DFT results

r2SCAN predicts that O₁₂SiSn₅ (Cm) has a highest Γ-point phonon frequency of the simulation cell of 1073 cm-1. MACE-MPA-0 (machine-learned potential) predicts that CaCo2Ge2 (Fmmm) has a highest Γ-point phonon frequency of the simulation cell of 269.7 cm-1. r2SCAN+D3(BJ)-ATM predicts that RbNaS (P4/nmm) has a highest Γ-point phonon frequency of the simulation cell of 238.7 cm-1. r2SCAN predicts that BrCl₃I₂Rb₂Sn (Fmm2) has a highest Γ-point phonon frequency of the simulation cell of 286.7 cm-1. r2SCAN gives Br₃ClCs₂F₂Se (Fmm2) a highest Γ-point phonon frequency of the simulation cell of 449.1 cm-1. r2SCAN+D3(BJ) gives Nb₃S₄Ta₃ (Amm2) a highest Γ-point phonon frequency of the simulation cell of 335.8 cm-1 and a mixing enthalpy with respect to I4/mmm Nb₃S₂ and I4/mmm Ta₃S₂ of 12.16 meV per atom. PBEsol predicts that AlAs₄GaIn₂ (Pm) has a highest Γ-point phonon frequency of the simulation cell of 343.8 cm-1 and a mixing enthalpy with respect to Amm2 In₃AlAs₄ and Amm2 Ga₃AlAs₄ of 16.66 meV per atom. r2SCAN gives AlBi₂Ga₄P₂Sb (Cm) a highest Γ-point phonon frequency of the simulation cell of 400.0 cm-1 and a mixing enthalpy with respect to Cm Ga₄AlP₂Sb₃ and Cm Ga₄AlP₂Bi₃ of 3.695 meV per atom.